crystal & symmetry & case & method & remark & result \\
\hline
Ba1 O4 Y2 & #62 & $\mathrm{V_{O}}$ defect, site 4c at 0.07 0.25 0.57 & DD-RSH-CAM & further charges may be stable & (2+/1+) defect level above the top of the valence band 3.96 eV; (2+/1+) defect level below the bottom of the conduction band 2.21 eV; (1+/0) defect level above the top of the valence band 5.16 eV; donor ionization energy (1+/0) 1.01 eV \\
chalcopyrite ZnGeAs$_2$ & - & $\mathrm{O_{As}}$ defect & r²SCAN with HSE06 band edges & - & zero-phonon line (ZPL) for electron capture at q = 0 0.58 eV; Franck-Condon shift d$_{FC}$ for capture of an electron by a center of charge 0 0.38 eV; mean phonon energy of the q → q − 1 electron-capture transition with q = 0 23 meV; lower-bound Huang-Rhys factor for capture of an electron by the defect with charge 0 16.7; classical nonradiative multiphonon (NMP) barrier for electron capture in charge state 0 0.03 eV \\
monoclinic BaSi$_2$O$_5$ & - & $\mathrm{O_{i}}$ defect & DD-RSH-CAM & - & (2+/1+) defect level above the top of the valence band 1.95 eV; (2+/1+) defect level below the bottom of the conduction band 7.17 eV; (1+/0) defect level above the top of the valence band 3.13 eV; donor ionization energy (1+/0) 5.99 eV; acceptor ionization energy (0/1-) 5.01 eV; (0/1-) defect level below the bottom of the conduction band 4.12 eV \\
Cl2 I4 In2 Zr1 & #12 & - & r²SCAN+rVV10 & - & energy above the convex hull 28 meV atom⁻¹; cohesion energy 3.30 eV atom⁻¹; theoretical density 4.75 g/cm3; formation energy with SOC -1.096 eV atom⁻¹ \\
Al2 Ge2 O7 & #15 & $\mathrm{N_{O}}$ defect, site 8f at 0.1 0.08 0.1, in the growth that favours it most & r²SCAN with HSE06 band edges & - & defect formation energy at mid-gap 3.20 eV \\
Ge5Te4S & Imm2 & (100) surface, ending in Ge5Te4S over Ge5Te4S & r²SCAN+rVV10 & - & surface energy 0.5 J/m^2 \\
ordered AlSb$_{0.5}$As$_{0.5}$ & #122 & $\mathrm{O_{As}}$ defect & r²SCAN+rVV10 with HSE06 band edges & further charges may be stable & no-phonon line energy for hole trapping by the defect in charge state 0 0.96 eV; Franck–Condon relaxation energy on hole trapping by the 0 charge state 0.47 eV; avg. phonon energy (h⁺ capture at q = 0) 25 meV; lower-bound Huang-Rhys factor for capture of a hole by the defect with charge 0 19.0; classical barrier for nonradiative hole capture in charge state 0 0.13 eV; peak photon energy emitted if hole capture by the 0 charge state is radiative 0.49 eV \\
anduoite (RuAs$_2$) & - & (101) surface, outermost layer As, subsurface Ru & r2SCAN & - & Δz of surface As (positive away from the slab center) -0.10 Å \\